{"formula": "surface reaction cyclo[C(CH2CH3)(SiI3)CHCHCHCH]* → cyclo[C(CH2CH3)(SiI2)CHCHCHCH]* + I* over the Si-terminated (111) plane of NiSi2", "xc": "rev-vdW-DF2", "remark": "not checked against measurements", "reaction energy at infinite separation of the adsorbed species [eV]": -1.21}